DFT results

According to HSE06, Cu₄Zn₂SiGeSe₈ [#38] has an onset of strong absorption (10 per μm) of 2.186 eV, a reflectance at 589 nm of 25.92 %, a refractive index at 589 nm of 3.014, an extinction coefficient at 589 nm of 0.400, a refractive index at 193 nm of 2.408 and an extinction coefficient at 193 nm of 1.720.
According to HSE06, CoRhAs2S2 [P21] has an onset of strong absorption (10 per μm) of 2.331 eV, a reflectance at 589 nm of 39.86 %, a refractive index at 589 nm of 4.425, an extinction coefficient at 589 nm of 0.024, a refractive index at 193 nm of 2.130 and an extinction coefficient at 193 nm of 2.427.
At the rev-vdW-DF2 level, SnPtS₂Se₂ [#12] shows an onset of strong absorption (10 per μm) of 1.128 eV, a reflectance at 589 nm of 46.50 %, a refractive index at 589 nm of 4.012, an extinction coefficient at 589 nm of 2.208, a refractive index at 193 nm of 1.668 and an extinction coefficient at 193 nm of 2.086.
According to MGGAC, hexagonal-diamond Ge has an onset of strong absorption (10 per μm) of 2.486 eV, a reflectance at 589 nm of 36.20 %, a refractive index at 589 nm of 4.016, an extinction coefficient at 589 nm of 0.134, a refractive index at 193 nm of 1.188 and an extinction coefficient at 193 nm of 2.925. Experimentally, Ge (diamond, Fd-3m) has a refractive index of 4.02 (298 K).
According to r2SCAN, RuOs2P12 [P-1] has an onset of strong absorption (10 per μm) of 2.139 eV, a reflectance at 589 nm of 42.47 %, a refractive index at 589 nm of 4.702, an extinction coefficient at 589 nm of 0.426, a refractive index at 193 nm of 2.243 and an extinction coefficient at 193 nm of 3.022.
At the mTASK level, neutral Ga_Al (site 2 of 3) in GaAl₅As₆ [#115] (simulation box of 48 atoms) shows an onset of strong absorption (10 per μm) of 3.725 eV, a reflectance at 589 nm of 21.71 %, a refractive index at 589 nm of 2.745, an extinction coefficient at 589 nm of 0.000, a refractive index at 193 nm of 2.081 and an extinction coefficient at 193 nm of 2.894.
At the GW (G0W0 from r2SCAN) level, Li₅AgO₄ [#12] shows an onset of strong absorption (10 per μm) of 4.300 eV, a reflectance at 589 nm of 10.73 %, a refractive index at 589 nm of 1.974, an extinction coefficient at 589 nm of 0.000, a refractive index at 193 nm of 1.619 and an extinction coefficient at 193 nm of 1.229.
At the HSE06 level, CaMg₂V₂O₈ [#160] shows an onset of strong absorption (10 per μm) of 5.188 eV, a reflectance at 589 nm of 10.82 %, a refractive index at 589 nm of 1.980, an extinction coefficient at 589 nm of 0.000, a refractive index at 193 nm of 2.129 and an extinction coefficient at 193 nm of 0.787.
At the HSE06+D3(BJ) level, Sn2BiSbSe6 [R3] shows an onset of strong absorption (10 per μm) of 1.602 eV, a reflectance at 589 nm of 38.13 %, a refractive index at 589 nm of 4.080, an extinction coefficient at 589 nm of 0.755, a refractive index at 193 nm of 1.268 and an extinction coefficient at 193 nm of 1.831.
At the HSE06 level, Cd₂Hg₂Mg₃Zn₃Se₁₀ [#6] shows an onset of strong absorption (10 per μm) of 3.049 eV, a reflectance at 589 nm of 23.48 %, a refractive index at 589 nm of 2.855, an extinction coefficient at 589 nm of 0.250 and a refractive index at 193 nm of 2.548.
At the TPSS level, RbAlSe₂ [#15] shows an onset of strong absorption (10 per μm) of 4.052 eV, a reflectance at 589 nm of 13.37 %, a refractive index at 589 nm of 2.153, an extinction coefficient at 589 nm of 0.000, a refractive index at 193 nm of 2.163 and an extinction coefficient at 193 nm of 1.694.
At the HSE06 level, Sr₂PbS₃ [#15] shows an onset of strong absorption (10 per μm) of 3.448 eV, a reflectance at 589 nm of 20.23 %, a refractive index at 589 nm of 2.635, an extinction coefficient at 589 nm of 0.000, a refractive index at 193 nm of 1.621 and an extinction coefficient at 193 nm of 1.518.
At the HSE06 level, T-YNbO₄ shows an onset of strong absorption (10 per μm) of 5.841 eV, a reflectance at 589 nm of 12.71 %, a refractive index at 589 nm of 2.108, an extinction coefficient at 589 nm of 0.000, a refractive index at 193 nm of 2.962 and an extinction coefficient at 193 nm of 0.822.
According to r2SCAN, BaAu₂GeS₂Se₂ [#18] has an onset of strong absorption (10 per μm) of 2.576 eV, a reflectance at 589 nm of 25.93 %, a refractive index at 589 nm of 3.074, an extinction coefficient at 589 nm of 0.042, a refractive index at 193 nm of 1.978 and an extinction coefficient at 193 nm of 1.951.
At the r2SCAN level, CdAl4Sb2As2Se [Pm] shows an onset of strong absorption (10 per μm) of 2.654 eV, a reflectance at 589 nm of 30.30 %, a refractive index at 589 nm of 3.445, an extinction coefficient at 589 nm of 0.118, a refractive index at 193 nm of 1.334 and an extinction coefficient at 193 nm of 2.379.
At the HSEsol level, HfZr₂TiSi₄O₁₆ [#115] shows an onset of strong absorption (10 per μm) of 4.686 eV, a reflectance at 589 nm of 10.58 %, a refractive index at 589 nm of 1.964, an extinction coefficient at 589 nm of 0.000, a refractive index at 193 nm of 2.114 and an extinction coefficient at 193 nm of 0.332.
According to r2SCAN, WO₃ [#167] has an onset of strong absorption (10 per μm) of 2.111 eV, a reflectance at 589 nm of 33.90 %, a refractive index at 589 nm of 3.730, an extinction coefficient at 589 nm of 0.447, a refractive index at 193 nm of 1.077 and an extinction coefficient at 193 nm of 1.251. Measurements on WO3 (P21/c) find a refractive index of 2.5 (single crystal, 298 K, mean of principal indices, modified Chaulnes method).
At the PBEsol level, SrScAgTe₂Se [#36] shows an onset of strong absorption (10 per μm) of 1.585 eV, a reflectance at 589 nm of 39.73 %, a refractive index at 589 nm of 3.892, an extinction coefficient at 589 nm of 1.378, a refractive index at 193 nm of 1.534 and an extinction coefficient at 193 nm of 2.048.
According to DD-r2SCANH, SrInGaS₄ [#23] has an onset of strong absorption (10 per μm) of 4.785 eV, a reflectance at 589 nm of 14.64 %, a refractive index at 589 nm of 2.240, an extinction coefficient at 589 nm of 0.000, a refractive index at 193 nm of 3.009 and an extinction coefficient at 193 nm of 1.293.
According to HSE06, Al₃Ga₃PAs₅ [#146] has an onset of strong absorption (10 per μm) of 3.126 eV, a reflectance at 589 nm of 27.09 %, a refractive index at 589 nm of 3.171, an extinction coefficient at 589 nm of 0.029, a refractive index at 193 nm of 1.919 and an extinction coefficient at 193 nm of 3.026.
According to PBEsol, HgZn₄SSe₄ [#22] has an onset of strong absorption (10 per μm) of 1.975 eV, a reflectance at 589 nm of 28.21 %, a refractive index at 589 nm of 3.113, an extinction coefficient at 589 nm of 0.654, a refractive index at 193 nm of 2.076 and an extinction coefficient at 193 nm of 1.941.
According to PBEsol, Ba₂Sr₂CuAgSb₂ [#115] has an onset of strong absorption (10 per μm) of 0.510 eV, a reflectance at 589 nm of 44.92 %, a refractive index at 589 nm of 3.500, an extinction coefficient at 589 nm of 2.273, a refractive index at 193 nm of 0.882 and an extinction coefficient at 193 nm of 1.592.
At the CAM-B3LYP level, Na2Sb2Se3S [Pm] shows an onset of strong absorption (10 per μm) of 4.350 eV, a reflectance at 589 nm of 22.32 %, a refractive index at 589 nm of 2.791, an extinction coefficient at 589 nm of 0.000, a refractive index at 193 nm of 3.037 and an extinction coefficient at 193 nm of 3.218.
At the PBEsol level, Ag2B2TeSe3 [P1] shows an onset of strong absorption (10 per μm) of 2.217 eV, a reflectance at 589 nm of 37.29 %, a refractive index at 589 nm of 4.116, an extinction coefficient at 589 nm of 0.280, a refractive index at 193 nm of 1.910 and an extinction coefficient at 193 nm of 1.990.
At the revPBE0 level, ZrTiO₄ [#26] shows an onset of strong absorption (10 per μm) of 5.619 eV, a reflectance at 589 nm of 12.27 %, a refractive index at 589 nm of 2.078, an extinction coefficient at 589 nm of 0.000, a refractive index at 193 nm of 2.504 and an extinction coefficient at 193 nm of 1.144. As measured, ZrTiO4 (Pbcn) has a refractive index of 2.2 (film, at 500 nm).
According to PBEsol, Ca3SbBr3 [Pm-3m] has an onset of strong absorption (10 per μm) of 2.056 eV, a reflectance at 589 nm of 23.90 %, a refractive index at 589 nm of 2.803, an extinction coefficient at 589 nm of 0.520, a refractive index at 193 nm of 1.895 and an extinction coefficient at 193 nm of 1.214.
According to PBEsol, TiSn3S6Se2 [R-3m] has an onset of strong absorption (10 per μm) of 1.090 eV, a reflectance at 589 nm of 32.95 %, a refractive index at 589 nm of 3.224, an extinction coefficient at 589 nm of 1.181, a refractive index at 193 nm of 1.744 and an extinction coefficient at 193 nm of 2.278.
According to HSE06, Cs₃RbLi₂Sb₂ [#6] has an onset of strong absorption (10 per μm) of 2.195 eV, a reflectance at 589 nm of 28.86 %, a refractive index at 589 nm of 3.284, an extinction coefficient at 589 nm of 0.332, a refractive index at 193 nm of 1.032 and an extinction coefficient at 193 nm of 0.946.
At the SCAN0 level, Mg₂TeSO₈ [#115] shows an onset of strong absorption (10 per μm) of 7.476 eV, a reflectance at 589 nm of 2.338 %, a refractive index at 589 nm of 1.361, an extinction coefficient at 589 nm of 0.000, a refractive index at 193 nm of 1.531 and an extinction coefficient at 193 nm of 0.009.
According to ωB97X, LaAgSe₂O₈ [#164] has an onset of strong absorption (10 per μm) of 9.976 eV, a reflectance at 589 nm of 4.742 %, a refractive index at 589 nm of 1.557, an extinction coefficient at 589 nm of 0.000, a refractive index at 193 nm of 1.639 and an extinction coefficient at 193 nm of 0.000.
At the M06-SX level, CsRb₃RhO₄ [#8] shows an onset of strong absorption (10 per μm) of 3.702 eV, a reflectance at 589 nm of 10.67 %, a refractive index at 589 nm of 1.970, an extinction coefficient at 589 nm of 0.000, a refractive index at 193 nm of 1.891 and an extinction coefficient at 193 nm of 0.241.
According to DSH, CoRh₃As₄S₄ [#146] has an onset of strong absorption (10 per μm) of 2.248 eV, a reflectance at 589 nm of 44.87 %, a refractive index at 589 nm of 5.056, an extinction coefficient at 589 nm of 0.100, a refractive index at 193 nm of 1.736 and an extinction coefficient at 193 nm of 2.669.